OFR2 predicts that InAl3N2As2 (Cmm2) (remark: doubtful: it relaxed to a cell whose proportions differ from the given one's by over 8%) has a formation enthalpy of -0.52 eV atom⁻¹.
TASK gives ZrSiSe4 (I41/amd, tetragonal) a hole effective mass (harmonic mean over directions) of 0.880 m0.
hybrid DFT (HSE06) predicts that Cu2ZnSnSe2Te2 (C2, monoclinic) (+2.25% [001] uniaxial strain) has a theoretical minimum direct energy gap of 0.541 eV.
r2SCAN+D3(BJ)-ATM predicts that C8H8N4O2 (P21/c, monoclinic) (at p = 0.5 GPa) has a theoretical minimum direct energy gap of 4.659 eV.
DFT (PBEsol) predicts that Ga2Se3S2 (Cm, monoclinic) (remark: doubtful) has a hole effective mass (harmonic mean over directions) of 0.735 m0.
SevenNet-l3i5 (machine-learned potential) predicts that HgGaSbTe (R3m, rhombohedral) has a lowest zone-center optical phonon frequency (negative if imaginary) of 26.78 cm-1.
DFT (LDA) gives Pb2SeS (P4/mmm, tetragonal) (under biaxial strain of -0.75% in the (001) plane) a strain energy E_s of 1.587 meV per atom and a mean in-plane stress (negative in compression) of -1.294 GPa.
DFT (PBEsol) gives Ba2NCl (R-3m) a theoretical minimum direct energy gap of 0.896 eV.
r2SCAN+rVV10 gives IrPtPd4Au2 (I4/mmm) a theoretical E_g of 0.00 eV.
MS-PBEl gives CaIr2In7 (I4/mmm) a density of states within about 0.2 eV of the Fermi energy of 0.541 states/eV per atom.
PBEsol+D3(BJ)-ATM predicts that Nb2Se3 (P21/m, monoclinic) (+3.6% equibiaxial strain in (100), other strain components zero) has a density of states within about 0.2 eV of the Fermi energy of 0.521 states/eV per atom, a strain energy E_s of 32.42 meV per atom and a mean in-plane stress (negative in compression) of 6.937 GPa.
r2SCAN+SOC predicts that Hf2CrMn (Fm-3m, cubic) has a magnetization M of 0.70 Bohr magnetons per atom.
hybrid DFT (HSE06) predicts that MnC18N5H16O4 (P-1) (+4.5% uniaxial strain along [001]) has a magnetization M of 0.09 Bohr magnetons per atom.
DFT (r2SCAN) gives Ag2InGaSe4 (P-3m1) a crystallographic density D_x of 5.761 g/cc, a ⟨d_NN⟩ of 2.516 angstrom, a lattice parameter a of 3.911 angstrom, a lattice constant c of 15.58 angstrom and a mean Se-site bond distance (CN = 4) of 2.622 angstrom.
r2SCAN+rVV10 predicts that Cr8Pt (I4/mmm, tetragonal) (remark: doubtful: the reference from which the result counts may be unsound) has a formation enthalpy of 0.27 eV atom⁻¹.
PET-OMat-S (machine-learned potential) predicts that ZnHg3Te4 (Amm2) has a formation enthalpy of -0.23 eV atom⁻¹.
hybrid DFT (HSE06) predicts that Cu2CdSnTe4 (Aem2) has a density of states within about 0.4 eV of the Fermi energy of 0.155 states/eV per atom.
PET-OMAD-S (machine-learned potential) predicts that V2W2Mo3 (C2/m, monoclinic) (under biaxial strain of -2.25% in the (001) plane) has a strain energy E_s of 19.08 meV per atom and a mean in-plane stress (negative in compression) of -9.403 GPa.
DFT (r2SCAN) predicts that Ga4NP2Sb (P3m1, trigonal) has a formation enthalpy of -0.18 eV atom⁻¹.
PET-OMAD-S (machine-learned potential) gives Hf4SiC3 (P63/mmc, hexagonal) a mean atomic volume of 13.8 Å^3/atom.
DFT (r2SCAN) gives MgCd3Ga5 (Fmm2, orthorhombic) a mean atomic volume of 19.5 Å^3/atom.
PET-OMat-S (machine-learned potential) predicts that WAu3 (Pmmn, orthorhombic) has a mean atomic volume of 17.3 Å^3/atom.
MS0 gives Pd8Sn3 (C2/m, monoclinic) a density of states within about 0.4 eV of the Fermi energy of 0.412 states/eV per atom.
DFT (r2SCAN) predicts that Tl2PbBr4 (C2/m, monoclinic) has a hole effective mass (harmonic mean over directions) of 0.473 m0.